First-principles data

When a (001) slab of Hf$_5$Te$_4$ in I4/m (t$_{film}$ = 3.8 Å) is calculated with PBE, the VBM depth below vacuum is 3.85 eV.
We ran PBEsol on a (101) slab of Li$_4$WO$_4$ in I4/m (t$_{film}$ = 5.8 Å) and found that its VBM depth below vacuum is 3.64 eV.
When a (001) slab of LiAgF$_4$ in P2$_1$/c (t$_{film}$ = 12.1 Å) is calculated with rev-vdW-DF2, the VBM depth below vacuum is 9.02 eV.
We ran HSE06@PBE on a (001) slab of cerussite (PbCO$_3$) (t$_{film}$ = 17.1 Å) and found that its VBM depth below vacuum is 7.27 eV.
When a (100) slab of Ga$_5$NP$_3$As in Imm2 (t$_{film}$ = 3.8 Å) is calculated with r²SCAN0, the VBM depth below vacuum is 5.98 eV.
When a (001) slab of cubic ScN (t$_{film}$ = 11.2 Å) is calculated with r2SCAN, the VBM depth below vacuum is 3.67 eV.
When a (100) slab of cotunnite-type BaH$_2$ (t$_{film}$ = 9.9 Å) is calculated with r2SCAN, the VBM depth below vacuum is 4.95 eV.
When a (010) slab of Na$_2$ZnGeO$_4$ in C2/m (t$_{film}$ = 4.5 Å) is calculated with HSE06@PBE, the VBM depth below vacuum is 5.49 eV.
We ran rev-vdW-DF2 on a sheet of W2Se3S in Cm (2 layers) (remark: doubtful) and found that its VBM depth below vacuum is 5.30 eV.
When a (100) slab of Al$_3$As$_2$Sb in Imm2 (t$_{film}$ = 4.1 Å) is calculated with PBEsol+D3(BJ), the VBM depth below vacuum is 5.34 eV.
We ran r2SCAN on the (010) surface of GeSi2N4 in P21/m (4.4 Å film) and found that its VBM depth below vacuum is 6.10 eV.
When a sheet of Al4TeSeS2 is calculated with r2SCAN (remark: doubtful), the VBM depth below vacuum is 5.66 eV.
When a nanosheet of Mo$_2$SSe$_3$ in P2/m (3 layers thick) is calculated with LAK (remark: doubtful), the VBM depth below vacuum is 4.96 eV.
We ran HSEsol on the (11-20) surface of CuPt-ordered InGaAs2 in R3m (8.3 Å film) and found that its VBM depth below vacuum is 5.38 eV.
When a (11$\bar{2}$0) slab of InGaAsSb in P3m1 (t$_{film}$ = 8.6 Å) is calculated with PBE+D3, the VBM depth below vacuum is 4.84 eV.
We ran PBEsol on a (001) slab of TiGe$_2$O$_6$ in C2/c (t$_{film}$ = 7.9 Å) (remark: doubtful: the result may have an error that comes from the set-up or the analysis) and found that its VBM depth below vacuum is 7.02 eV.
We ran r2SCAN on a (100) slab of Ga$_2$AlSb$_3$ in Imm2 (t$_{film}$ = 6.5 Å) and found that its VBM depth below vacuum is 4.92 eV.
When the (11-20) surface of A-type Y2O3 in P-3m1 (7.3 Å film) is calculated with RPBE, the VBM depth below vacuum is 4.05 eV.
We ran PBEsol on a (11$\bar{2}$0) slab of BaSrF$_4$ in R$\bar{3}$m (t$_{film}$ = 8.6 Å) and found that its VBM depth below vacuum is 6.06 eV.
We ran PBEsol on a nanosheet of GaSe and found that its VBM depth below vacuum is 5.87 eV.
When a (110) slab of zinc-blende InBi (t$_{film}$ = 4.8 Å) is calculated with PBE, the VBM depth below vacuum is 4.41 eV.
We ran PBE on a (010) slab of monoclinic Ga$_2$S$_3$ in Cc (t$_{film}$ = 9.8 Å) and found that its VBM depth below vacuum is 6.24 eV.
We ran PW91 on a nanosheet of NiSnBr$_6$ in R3 (1 ML) and found that its VBM depth below vacuum is 6.47 eV.
We ran PBEsol on a (001) slab of ZrGeO$_4$ in I4$_1$/a (t$_{film}$ = 7.9 Å) and found that its VBM depth below vacuum is 7.56 eV.
When a (001) slab of rock-salt KH (t$_{film}$ = 16.8 Å) is calculated with PBEsol, the VBM depth below vacuum is 3.83 eV.
When a (001)-oriented slab of Sc$_2$SnO$_5$ (~10 Å thick, indexed on the ordered crystal's axes) is calculated with PBEsol, the VBM depth below vacuum is 5.41 eV.
When a (11$\bar{2}$0) slab of SnSiGe$_2$ in R3m (4.1-Å-thick slab passivated with hydrogen) is calculated with PBE, the VBM depth below vacuum is 4.88 eV.
We ran r²SCAN+rVV10 on a (110) slab of cubic BSb (t$_{film}$ = 7.5 Å) and found that its VBM depth below vacuum is 4.95 eV.
We ran PBEsol on a (10$\bar{1}$0) slab of KSnAs in P6$_3$mc (t$_{film}$ = 3.6 Å) and found that its VBM depth below vacuum is 4.32 eV.
We ran HSE06 on a nanosheet of ZrSnS$_2$Se$_2$ in Pm (3 layers thick) (remark: doubtful) and found that its VBM depth below vacuum is 6.47 eV.
When a nanosheet of SnPtSe$_4$ in C2/m (2 layers thick) is calculated with PBE+D3(BJ), the VBM depth below vacuum is 5.33 eV.
We ran r²SCAN+rVV10 on a nanosheet of BiSb$_3$SeTe$_5$ in Cm (2 layers thick) and found that its VBM depth below vacuum is 4.86 eV.